First-principles data

At the HISS level, interstitial Ga near the a-SiO₂/a-InGaZnO₄ interface in structure model 2 (2.3 Å deep in the amorphous SiO₂ measured from interface #2, number of O bonds 4 for charge +3 e and 1 for charge +1 e) (remark: one site in one model; a metastable level in HSE06; its depth differs with its charge; the same calculation in HSE06 missed its lab check) shows a transition level above valence band of amorphous InGaZnO4 (+2/+1) of 2.23 eV.